Simulation summary

formula	symmetry	system	method	result
ZrSeTe	P3m1	neutral Se vacancy, 27-atom cell	SCAN	density of states within about 0.4 eV of the Fermi level 0.327 states/eV per atom
W2Co5Mo	Cmmm, orthorhombic	-	PBE	density of states within about 0.4 eV of the Fermi level 0.949 states/eV per atom; spin polarisation near the Fermi level -2.23 %; largest spin moment on one atom 1.111 μB
rock-salt SnAs	Fm-3m, cubic	-	LDA	density of states within about 0.4 eV of the Fermi level 0.354 states/eV per atom
HfTi3N4	Cmmm, orthorhombic	O_N (next to 1 Hf and 5 Ti), 6.25% O substitution	PBEsol	density of states within about 0.4 eV of the Fermi level 0.399 states/eV per atom
RhIrO4	Cmmm, orthorhombic	Va_O⁰ (next to 2 Ir and 1 Rh), supercell of 24 atoms	r2SCAN	density of states within about 0.4 eV of the Fermi level 0.486 states/eV per atom
PdPtCd4Zn2	Pmm2	-	r2SCAN	density of states within about 0.4 eV of the Fermi level 0.333 states/eV per atom
antiperovskite La3InN	Pm-3m, cubic	-	PBEsol	density of states within about 0.4 eV of the Fermi level 0.557 states/eV per atom
Fe3CoPd4Ni4	Pmm2	-	PBEsol	density of states within about 0.4 eV of the Fermi level 0.845 states/eV per atom; spin polarisation near the Fermi level -59.30 %; largest spin moment on one atom 3.086 μB
Co3S4	I41/amd	neutral S vacancy, 28-atom cell	PBE	density of states within about 0.4 eV of the Fermi level 0.709 states/eV per atom; spin polarisation near the Fermi level -4.38 %; net spin moment of the cell 2.012 μB; largest spin moment on one atom 1.499 μB
Co4CuAg3	P-6m2, hexagonal	-	WC	density of states within about 0.4 eV of the Fermi level 1.060 states/eV per atom; spin polarisation near the Fermi level -70.05 %; largest spin moment on one atom 1.695 μB
Si2CGe	P3m1, trigonal	B_Si (4-fold site), sublattice concentration 1/18	GFN1-xTB (tight binding)	density of states within about 0.4 eV of the Fermi level 0.102 states/eV per atom
WMoSi4	P4/mmm	neutral Mo vacancy, 24-atom cell	PBE	density of states within about 0.4 eV of the Fermi level 0.187 states/eV per atom
TiIrO4	P-421m, tetragonal	Va_Ir⁰, supercell of 24 atoms	LAK	density of states within about 0.4 eV of the Fermi level 0.447 states/eV per atom
Ba2TaSnO6	P4/mmm, tetragonal	-	PBE	density of states within about 0.4 eV of the Fermi level 0.092 states/eV per atom
KAu4Sn2	I4/mcm, tetragonal	La_K, sublattice concentration 1/4	r²SCAN+rVV10	density of states within about 0.4 eV of the Fermi level 0.341 states/eV per atom
TaW3S6Te2	P3m1	Cl substituting for Te (next to 3 Ta), 1 in 6	PBE+D3(BJ)	density of states within about 0.4 eV of the Fermi level 0.160 states/eV per atom